formula	space group	functional	result
Mg₂Ir₃Si	Cmmm	DFT-r2SCAN	plasma frequency 5.78 eV; rms band velocity at the Fermi level 10.1 ×10⁵ m/s; product of electrical resistivity ρ and carrier mean free path λ 15.1 ×10⁻¹⁶ Ω m²; smallest intraband plasma frequency 5.39 eV; largest principal plasma frequency 6.06 eV; resistivity–mean free path product along the best axis 13.6 ×10⁻¹⁶ Ω m²
Th₄GeSe₂S	P2/m	r²SCAN+rVV10	enthalpy of formation -1.7 eV atom⁻¹
RbTlAl₂Cl₈	R3̄	r²SCAN + spin-orbit coupling	spin-orbit-induced spin splitting in the valence band 0.00 meV; valence-band spin-splitting coefficient α 0.00 eV Å; spin splitting of the conduction band 0.00 meV; conduction-band spin-splitting coefficient α 0.00 eV Å
LaYSb	P4/nmm	r²SCAN+rVV10	avg. Bader vol. (La) 27.6 Å^3; avg. Bader vol. (Y) 22.2 Å^3; avg. Bader vol. (Sb) 42.3 Å^3
Ra2GdPaO6	Fm-3m	DFT-r2SCAN	enthalpy of formation -3.5 eV atom⁻¹
MgZrTi	Cmcm	DFT-r2SCAN	modulus of rigidity (G) 29.5 GPa; Young modulus 77.5 GPa; Poisson's ratio σ 0.31; mass per unit volume 4.27 g cm⁻³; incompressibility K 68.5 GPa; universal anisotropy index A^U 7.4
Cs₂LiSbCl₆	Fm3̄m	DFT-HSE06	calculated electronic band gap 3.7 eV
Sc₄ZrRu₅	P4/mmm	DFT-r2SCAN	reflectance at a wavelength of 450 nm 42 %; reflectance at a wavelength of 550 nm 44 %; reflectance at a wavelength of 633 nm 42 %; reflectance at a wavelength of 650 nm 41 %
Cs₂FeAlSe₄	C2	r²SCAN+rVV10	me* (DOS) 12 m₀; effective density of states in the conduction band at room temperature 1.1e+21 cm^-3; energy separation to the next conduction band of the same spin 0.04 eV; mh 4.3 m₀; hole DOS effective mass 5.3 m₀; effective DOS Nv (T = 300 K) 3.1e+20 cm^-3
Ca₄Te₃I₂	C2/m	r²SCAN + spin-orbit coupling	spin-orbit-induced spin splitting in the valence band 0.00 meV; valence-band spin-splitting coefficient α 0.00 eV Å; spin splitting of the conduction band 0.00 meV; conduction-band spin-splitting coefficient α 0.00 eV Å
NaBaBSe3	C2/m	r²SCAN+rVV10	first-neighbor distance r(B–Se) 1.94 Å; first-neighbor distance r(Na–Se) 2.84 Å; first-neighbor distance r(Ba–Se) 3.34 Å
Ag3HfBr2F6	C2/m	DFT-r2SCAN	plasma frequency 1.07 eV; rms band velocity at the Fermi level 1.53 ×10⁵ m/s; product of electrical resistivity ρ and carrier mean free path λ 72.3 ×10⁻¹⁶ Ω m²; smallest intraband plasma frequency 0.70 eV; largest principal plasma frequency 1.37 eV; resistivity–mean free path product along the best axis 46.9 ×10⁻¹⁶ Ω m²
Tl₂GeAs₂Te₆	P3̄	r²SCAN+rVV10	absorptance averaged over the solar spectrum in the opaque limit 59 %; luminous transmittance T_lum for a 10 nm thin film 30 %; width of the photon-energy range with hyperbolic dispersion 0.00 eV; average imaginary part of the interband relative permittivity (800–2500 nm) 13
Tl₂MnInO₆	P1	DFT-r2SCAN	modulus of rigidity (G) 54.2 GPa; Young modulus 144 GPa; Poisson's ratio σ 0.33; mass per unit volume 8.87 g cm⁻³; incompressibility K 129 GPa; universal anisotropy index A^U 0.49
Mg₂IrCu₃	R3̄m	DFT-r2SCAN	density of electronic states at εF 0.42 per eV per atom
Y₂Mo₂Ge₂C	C2/m	DFT-r2SCAN	elastic tensor component C46 4.8 GPa
La₂AgAl	P4/mmm	DFT-r2SCAN	magnitude of the Al quadrupole coupling constant 6.23 MHz; highest Al NQR frequency 1.87 MHz
KAg3Te2	C2/m	r²SCAN+rVV10	pressure coefficient of the band gap dE_g/dP 0.5 meV/GPa; calculated V(dE_g/dV) -0.02 eV; calculated slope of the minimum direct gap vs. ln(V/V0) -0.85 eV; incompressibility K 31.3 GPa
Ti4Ru5Ga	P4/mmm	DFT-r2SCAN	number of 3d electrons per titanium atom in filled states 2.7; centroid of the occupied Ti 3d PDOS (EF = 0) -2.49 eV; number of 4d electrons per ruthenium atom in filled states 7.4; centroid of the occupied Ru 4d PDOS (EF = 0) -2.63 eV; number of 4s electrons per gallium atom in filled states 1.0; centroid of the occupied Ga 4s PDOS (EF = 0) -7.39 eV
RuRh₂Ga₃	P3̄m1	DFT-r2SCAN	density of electronic states at εF 0.21 per eV per atom
Zr6C5	C2/m	DFT-r2SCAN	modulus of rigidity (G) 147 GPa; Young modulus 352 GPa; Poisson's ratio σ 0.19; mass per unit volume 6.39 g cm⁻³; incompressibility K 192 GPa; universal anisotropy index A^U 0.02
Ca₂CuAuP₂	P6̄m2	DFT-r2SCAN	absorption cross section per particle volume (C_abs/V) for a small sphere immersed in water, 400 to 700 nm 10 μm²/μm³; absorption cross section per particle volume (C_abs/V) for a small sphere immersed in water, 700 to 1350 nm 1.2 μm²/μm³
K₃Ag₂MnBr₉	P3̄m1	r²SCAN+U+rVV10	average volume per atom 30 Å³/atom
CuRuF7	Imma	r²SCAN+U	number of 3d electrons per copper atom in filled states 9.1; occupied Cu 3d band center relative to the valence band maximum -2.93 eV; number of 4d electrons per ruthenium atom in filled states 5.2; occupied Ru 4d band center relative to the valence band maximum -4.24 eV; number of 2p electrons per fluorine atom in filled states 5.5; occupied F 2p band center relative to the valence band maximum -3.12 eV
Y₄Ni₃Au	Pmm2	DFT-r2SCAN	⟨q_Bader⟩(Y) 1.55 e; ⟨q_Bader⟩(Ni) -1.45 e; ⟨q_Bader⟩(Au) -1.82 e
TaMoB3	Cmcm	DFT-r2SCAN	reflectance at a wavelength of 450 nm 53 %; reflectance at a wavelength of 550 nm 66 %; reflectance at a wavelength of 633 nm 69 %; reflectance at a wavelength of 650 nm 69 %
Ni₄InSb	Cmcm	DFT-r2SCAN	ε″ (interband, 3 eV) 10; ε″ (interband, 5 eV) 9.3
PbS₂O₃	Pbca	r²SCAN+rVV10	K/G 2.12; vl 3.59 km s⁻¹; transverse sound velocity 1.93 km s⁻¹; Debye-averaged speed of sound 2.16 km s⁻¹; θD 253 K; minimal lattice thermal conductivity (k_min) 0.64 W/m·K
NiSb(PO₄)₂	P2₁/m	r²SCAN+U	elastic tensor component C46 4.3 GPa
Sc4NiRu2Sn	R-3m	DFT-r2SCAN	first-neighbor distance r(Sc–Ni) 2.66 Å; first-neighbor distance r(Sc–Ru) 2.73 Å; first-neighbor distance r(Sc–Sn) 2.90 Å
Ba₃Mg₃Sn₈	Immm	DFT-r2SCAN	density of electronic states at εF 0.36 per eV per atom
VMo₂Se₂S₄	P3m1	r²SCAN+rVV10	me* in the ab plane 0.50 m₀